First-principles data

Compound & Symmetry & System & Functional & Remark & Result \\
\hline
reaction Al(C2H5)2(Cp)* → Al(C2H5)(Cp)* + C2H5* on Al-terminated γ-TiAl(110) & - & - & harmonic transition-state theory on RPBE//rev-vdW-DF2 & no saddle was found on the path & 300 °C reverse rate constant per site at unit coverages, log10(k/s⁻¹) 8.4; log10 of the reactive sticking coefficient at 300 °C -8.9 \\
B2H6/Ni(111), clean surface & - & coverage 1.20 per nm², reacted: split into B2H5 (on Ni) and H (on Ni), 2 B-H bonds opened & r2SCAN+rVV10 & this method missed its lab check; other products may be lower & reactive chemisorption energy, gas-phase reference (negative = exothermic) -2.70 eV \\
amorphous ZrO2 & - & one H2 molecule, at one cell's lowest site, centred 2.15 Å from the nearest atom of the undisturbed glass, closest contact H to O 1.98 Å & r2SCAN on r2SCAN+rVV10 geometries & not checked against measurements; a learned potential made the glass; for the intact gas, which may also react with the glass & energy of solution from the gas phase (negative if energetically favourable) 0.46 eV \\
reduced-density amorphous InGaZnO4 (ρ = 4.75 g cm⁻³) & - & O atom (neighbours Zn at 1.85 Å (which has 3 O), Zn at 1.93 Å (4 O), In at 2.04 Å (4 O); 2.91 Å from the defect) at an O vacancy (charge 0; the missing O was bonded to 1 In and 1 Ga; nearest metals In at 1.6 Å, Ga at 1.6 Å, In at 3.2 Å, Zn at 3.6 Å and Ga at 3.8 Å) & r²SCAN & such values missed their lab check; a learned potential made the glass & C_Q(¹⁷O) 5.26 MHz; quadrupole asymmetry parameter η 0.32 \\
CsCl-type NiAl & - & Ag_Al center & r²SCAN & not checked against measurements & defect relaxation volume 4.2 Å³; biaxial strain coefficient of the formation energy, (001) plane, tensile strain positive -34 meV/%; formation energy change per unit tensile strain under [100] uniaxial stress -10 meV/% \\
the reaction Ta(NH3)F4* → Ta(NH2)F4* + H* on N-terminated ε-TaN(10-11) & - & - & RPBE//rev-vdW-DF2 & - & energy barrier for the surface reaction from the adsorbed initial state 1.26 eV \\
an extra Co atom in amorphous Si2N2O & - & Fermi level at mid-gap & r²SCAN & not checked against measurements; a learned potential made the glass; the guest binds to a flaw of the glass in some cells & thermodynamically stable charge state 0.00 e \\
pristine Mo(110) & - & reaction [C4H10O3P]* + Mo(CO)6 → [C4H10O3P]Mo(CO)5* + CO at a full inhibitor layer of butylphosphonic acid (bound by BuPO3H2 → PC4H10O3* + ½ H2; 5.9 per nm²), less one molecule per cell,, surface cell area 1.54 nm² & optB88-vdW//r2SCAN+rVV10 & not checked against measurements; from a constrained structure, not a true saddle; the reference layer relaxed to a lower form & energy of the transition state with respect to the separated reactants 5.38 eV; reaction barrier from the adsorbed state 5.97 eV \\
Si(100)-(2×1):H with H–Si–Si–H dimers & - & Cl atom (in Cl3Ga; bonded to Ga, and to Si of the surface) of reacted GaCl3 (inserted into a surface Si-Si bond), adsorbed at an areal density of 0.85/nm² & r2SCAN ΔSCF on r2SCAN+rVV10 geometries & its lab check passed, but had no case like this; other products may be lower & Cl 2p3/2 XPS peak position on a binding-energy scale zeroed at the adsorbate-free surface's vacuum level and calibrated with one measured line 204.46 eV \\
Hf2InC MAX phase & - & r²SCAN geometry & GGA-PBEsol & - & Sharvin conductance per unit area through the (0001) plane 0.150 ×10¹⁵ S/m²; Sharvin conductance per unit area through the (10-10) plane 0.438 ×10¹⁵ S/m²; Sharvin conductance per unit area through the (11-20) plane 0.415 ×10¹⁵ S/m²; Sharvin conductance per unit area through the (10-11) plane 0.434 ×10¹⁵ S/m² \\
O1 Zn1 & - & N_O–Zn_i, charge +2, spin 1/2, about C1 symmetry, nucleus: Zn with 3 O at 1.95 to 1.97 Å and 1 N at 2.09 Å, 2.09 Å from the atom with the most spin & r2SCAN on HSE06 geometries & - & ⁶⁷Zn electric quadrupole coupling e²qQ/h 15.9 MHz; Voronoi atomic spin population ρ 0.042 electrons \\
pristine Pt(111) & - & one impact of a neutral 6.8 eV Xe atom, projectile launched 45° from the normal, aimed to miss one top-layer platinum atom by 1.31 Å and another by 1.61 Å, 0 K substrate & r2SCAN molecular dynamics & not checked against measurements; one trajectory, not a mean & KE of reflected Xe 4.15 eV; scattered Xe energy normalized to its incident energy 61.0 %; θ_out of reflected Xe w.r.t. the surface normal 57 deg; scattering angle of reflected Xe relative to the incident direction 79 deg \\
surface reaction RuCl4(ads) + SiCl3(ads) → RuCl3(ads) + SiCl4(ads) on the Ru/Si-terminated (110) surface of CsCl-type RuSi & - & - & RPBE//rev-vdW-DF2 & this method puts whole depositions too far uphill & reaction energy with each species adsorbed separately 0.32 eV \\
Cu2 Sc1 & I4/mmm & (101)-oriented single crystal, current direction [010], completely diffuse boundary scattering at the surfaces & r2SCAN + a Boltzmann size-effect model & not checked against measurements; its bulk resistivity comes from a calculation that missed its lab check & thin-film resistivity at 295 K and 5 nm thickness 21.3 uOhm cm; thin-film resistivity at 295 K and 10 nm thickness 16.6 uOhm cm; thin-film resistivity at 295 K and 20 nm thickness 14.1 uOhm cm \\
elementary reaction SiI* → I* + Si* on the Si-terminated (011) surface of IrSi in the b < a < c axis setting & - & - & harmonic transition-state theory on r2SCAN+rVV10//rev-vdW-DF2 & the same calculation in rev-vdW-DF2 missed its lab check on barriers; an adsorbate has partly split & 200 °C forward rate constant, log10(k/s⁻¹) 11.9; 300 °C forward rate constant, log10(k/s⁻¹) 12.0; 400 °C forward rate constant, log10(k/s⁻¹) 12.1 \\
hydrogenated amorphous SiC with 42 atomic percent hydrogen (simulated as Si40C44H60) & - & reaction Si-CH3 + HCl → Si-Cl + CH4 of one molecule with one Si-CH3 bond, minimum encountered when sampling such bonds & rev-vdW-DF2 on r2SCAN+rVV10 geometries & the same calculation in r2SCAN+rVV10 missed its lab check on reaction energies; the glass is a bond-switching model & reaction energy (relative to the gas-phase molecule and pristine glass, by-product in the gas phase, negative if exothermic) -1.31 eV \\
clean α-Al2O3(0001) slab & - & Cl atom (bonded to Al of the surface) of reacted NbCl5 (split into Cl4Nb (on Al and O) and Cl (on Al)), adsorbed at an areal density of 0.73/nm² & PBEsol ΔSCF on r2SCAN+rVV10 geometries & not checked against measurements; other products may be lower & Cl 2p3/2 binding energy minus the mean 2p3/2 binding energy of the inequivalent Cl atoms bonded to Nb in gaseous NbCl5 -2.78 eV \\
pristine W(110) & - & Mo(CO)6 adsorbed on a full inhibitor layer of butyl(dimethylamino)dimethylsilane (bound by SiMe2(nBu)(NMe2) → SiC8H20N* + ½ H2; 2.0 per nm²), less one molecule per cell,, A = 1.48 nm², P = 10 Pa & transition-state theory on optB88-vdW//r2SCAN+rVV10 & not checked against measurements; its electronic state is in doubt; with estimated vibrations & log10 of the equilibrium fractional coverage of the molecular (non-dissociated) precursor state at 250 °C, ignoring its reactions -6.1 \\
5-layer stack of BN in Ab Ca Bc Ab Ba stacking & - & atomic planes listed from the bottom, A/B/C for anions and a/b/c for cations & rev-vdW-DF2 & not checked against measurements & interlayer distance between the facing atomic planes of layers 1 and 2 from the bottom 3.272 Å; interlayer distance between the facing atomic planes of layers 2 and 3 from the bottom 3.261 Å; interlayer distance between the facing atomic planes of layers 3 and 4 from the bottom 3.258 Å; interlayer distance between the facing atomic planes of layers 4 and 5 from the bottom 3.285 Å \\
freestanding Hf0.5Zr0.5O2 membrane with (010) faces and 6 cation layers, derived from the monoclinic P21/c polymorph & - & alternating Hf and Zr planes, 1 HCl adsorbed per 27 Å² cell on each surface & r2SCAN+rVV10 & not checked against measurements; sensitive to the arrangement of H & effective co-ordination number of cation layer 1, counting inwards from the face whose vacuum level is higher 6.1; effective co-ordination number of cation layer 2, counting inwards from the face whose vacuum level is higher 6.7; effective co-ordination number of cation layer 3, counting inwards from the face whose vacuum level is higher 6.7; effective co-ordination number of cation layer 4, counting inwards from the face whose vacuum level is higher 6.7; effective co-ordination number of cation layer 5, counting inwards from the face whose vacuum level is higher 6.6; effective co-ordination number of cation layer 6, counting inwards from the face whose vacuum level is higher 6.1 \\
Cu replacing Si at the (211) twin in C11b-structured WSi2 & - & solute coverage of one atom per 0.85 nm² & r²SCAN & not checked against measurements & Rice-Wang change in work of separation per solute atom, solute at its most stable site on either fracture surface (negative if embrittling) 0.59 eV; change in the Griffith work of interfacial separation due to the solute (most stable site on either fracture surface) 0.11 J m⁻²; surface binding energy of the solute with respect to a substitutional site in bulk WSi2, most stable site on either fracture surface, negative for binding -0.18 eV \\
gaseous BBr3(NHMe2) & - & - & PBE0-D3(BJ) & - & shortest B-Br bond length (center to ligand) 1.992 Å; longest B–Br distance from central atom to ligand 2.003 Å; coordination bond length B-N, central atom to ligand 1.615 Å; q_IAO of the central B -0.01 e; Bader partial charge on the B centre 1.66 e \\
Zr3Rh5 & Cmcm & r2SCAN structure, axes b < c < a & HSE & - & average Fermi velocity 4.97 ×10⁵ m/s \\
(0001) face of ruthenium with 25% of its hcp hollows filled by oxygen in a 2×2 superstructure & - & In atom (bonded to 3 Cl, and to 3 Ru of the surface) of intact adsorbed InCl3, adsorbed at an areal density of 0.99/nm² & PBEsol ΔSCF on r2SCAN+rVV10 geometries & its lab check passed, but had no case like this; partly dissociated, with a bond stretched by over 18%; its calibration, in a metal, may not carry over; at best metastable, as a reacted form is lower & BE(In 3d5/2) relative to the Fermi edge with single-line experimental calibration 444.14 eV \\